Computed values

Be4SeO3 in No. 215 was studied in DFT (r2SCAN), where its atomic volume equals 9.2 Å³ per atom.
intermetallic IrNi2Cu in No. 123 was studied in PET-OMat-S (machine-learned potential), where its atomic volume equals 12.1 Å³ per atom.
Within DFT-PBEsol, InGaAl2P4 in Amm2 is found to have an atomic volume of 21.5 Å³ per atom.
the potassium cadmium tin sulfide K2CdSnS4 in No. 82 was studied in DFT-PBEsol, where its atomic volume equals 28.2 Å³ per atom.
Hg5SSe4 in No. 160 was studied in hybrid DFT (HSE06), where its atomic volume equals 28.8 Å³ per atom.
Within optB86b-vdW, B2NP in No. 115 (P = 2 GPa) is found to have an atomic volume of 8.7 Å³ per atom.
Within DFT (LDA), Al4PSb3 in No. 121 is found to have an atomic volume of 26.0 Å³ per atom.
Within hybrid DFT (HSE06), Zr2CN in Pnnm is found to have an atomic volume of 12.4 Å³ per atom.
Be3ZnSeTe3 in No. 6 ((100)-plane biaxial strain: +2%) was studied in PET-OMAD-S (machine-learned potential), where its atomic volume equals 22.9 Å³ per atom.
Within hybrid DFT (HSE06), Li2V2SeS5 in No. 1 is found to have an atomic volume of 23.4 Å³ per atom.
Within DFT-PBEsol, TiAgCl6 in P-1 is found to have an atomic volume of 25.4 Å³ per atom.
Hf2Zr2Se4STe3 in Pm was studied in r2SCAN+D3(BJ), where its atomic volume equals 27.5 Å³ per atom.